{"formula": "Rb2MoWBr12", "sg": "R-3m", "xc": "PBEsol", "remark": "doubtful: the cells may be in different spin or electronic states, so their differences needn't come from the stated change", "excess enthalpy over a mechanical mixture of R-3m RbWBr6 and R-3m RbMoBr6 [meV/atom]": -10.23}